Calculated properties

According to r²SCAN+D3(BJ), an isolated sheet of 1T'-tungsten ditelluride in #11 (3 ML) has an energy of cleavage of 0.4 J m-2.
According to DFT (LDA), a (001) film of Fe3Pt2 (about 9 Å thick ({100} on the underlying cubic axes), with Co for the outermost Fe) has a net magnetic moment μ of 1.5 Bohr magnetons per atom.
According to DFT-PBEsol, neutral Mg on the Zn site (3-fold site) in MgScZn3 in #11 (40-atom supercell, elemental reference states) has a defect formation energy of 0.9 eV.
At the DFT (LDA) level, Ti substituting for Al (4-fold site) in Ca2Al2O5 in Ima2 (1 in 8) shows a net μ_spin per cell of 1 Bohr magnetons and a maximum site-projected spin moment of 0.918 Bohr magnetons.
According to DFT (r2SCAN), a neutral P vacancy (site 1 of 4) in In6NP4As in P3m1 (36-atom cell, from the pure elements) (remark: doubtful) has a defect formation energy of 2.8 eV.
According to DFT-PBEsol, the neutral Si vacancy (14-fold site) in ordered Hf0.5Ti0.5Si2 in #22 (36-atom supercell) has a DOS near EF (about ±0.4 eV) of 0.424 states/eV per atom.
At the r²SCAN+D3(BJ) level, chalcopyrite zinc tin arsenide shows a theoretical largest Eg near the Fermi energy of 0.411 eV and a theoretical HOMO-LUMO gap of 0.411 eV. Experimentally, it has a band gap of 0.73 eV (chalcopyrite, at Γ).
According to hybrid DFT (HSE06), a (100)-cut slab of Ta3WMo2 (ca. 9 Å thick, in the ordered crystal's own setting, outermost Mo sites occupied by Ru) has a vacuum work function of 4.7 eV.
At the DFT (r2SCAN) level, the (100) CaPd2In7 surface in #139 (d_slab = 6.9 Å) shows a theoretical band-gap energy of 0.0 eV.
According to MACE-MPA-0 (machine-learned potential), the neutral Al vacancy (next to 6 Al, 6 Rh and 2 Ru) in RuRh3Al4 in #47 (32-atom supercell, elemental reference states) has a defect formation energy of 3.5 eV.
At the DFT (r2SCAN) level, In4Si in P-1 shows a theoretical band-gap energy of 0.0 eV.
According to DFT (r2SCAN), rubidium tetrachloromanganate(II) (Rb2MnCl4) in #139 has a maximum site-projected spin moment of 4.513 Bohr magnetons. Measurements on it find an ordered moment of 4.4 μB (tetragonal, for Mn, 4.2 K).
At the LAK level, ZrTi2Re8Al in #156 shows a DOS near EF (about ±0.4 eV) of 0.697 states/eV per atom.
According to DFT (LDA), the (100) surface of MnPt2Cu6 in C2/m (15.8 Å film) (remark: not the ground state; doubtful: it includes the strain energy of another functional's geometry) has an E_surf of 2.5 J m-2.
According to HSEsol, the (010) Sn2Ge3S2Se3 surface in #8 (d_slab = 5.9 Å) has a theoretical lowest direct bandgap of 0.956 eV.
At the DFT-PBEsol level, an In atom occupying a Zn lattice site (site 3 of 7) in MgZn7S7Te in #1 (1 of 14 replaced) shows a substitution energy of 1.8 eV.
At the DFT (r2SCAN) level, an In atom occupying a Ga lattice site in BaAu2GaGe in #67 (1 of 6 replaced) shows an a of 6.565 Å, a unit-cell edge length b of 6.569 Å, a unit-cell parameter c of 10.65 Å, a doped-site bond distance d_avg, averaged over the 4 nearest neighbours of 2.775 Å and an atomic volume change ΔΩ/Ω0 of 1.216 %.
According to MACE-MPA-0 (machine-learned potential), Al substituting for Hg (site 1 of 2) in MgCd3Hg2S6 in Cm (1 in 6) has a substitution energy of -2.0 eV.
According to DFT-PBEsol, CoPd3Zr2Si4 in #21 has an average volume per atom of 15 Å³ per atom.
According to DFT (LDA), an As atom occupying a S lattice site (site 3 of 3) in TaMo3S6Se2 in #187 (1 of 18 replaced) has a DOS near EF (about ±0.4 eV) of 0.329 states/eV per atom.
At the DFT (r2SCAN) level, LaPdCd in #189 shows an average volume per atom of 24 Å³ per atom.
According to SevenNet-0 (machine-learned potential), Ti2IrSi2 in #127 has a formation energy per atom of -0.9 eV per atom.
At the PET-OMat-S (machine-learned potential) level, AlIn2As3 in Cmc21 shows an average volume per atom of 27 Å³ per atom.
At the vdW-DF-cx level, MgSnAt4 in #12 shows a conduction-band effective mass of 0.27 m_0.